Simulation summary

compound	space group	case	theory	remark	result
rhombohedral YOF	R-3m	As on F's site	r²SCAN	-	QTAIM charge of the As atom with the defect in the +6 charge state 2.75 e
InP	F-43m	Ge on In's site at the In core of the 90° Shockley partial, Burgers vector 1/6⟨112⟩, line along ⟨110⟩, glide plane (111), core structure: glide set, with the double-period reconstruction, one defect per 16.7 Å of line	r²SCAN	this method missed its lab check in Si; includes the potential of a charged line, which depends on the cell	defect–dislocation interaction energy, attraction counted as positive, Fermi energy 0.54 eV above the valence band edge 0.91 eV; defect–dislocation interaction energy, attraction counted as positive, Fermi energy 1.03 eV above the valence band edge 0.91 eV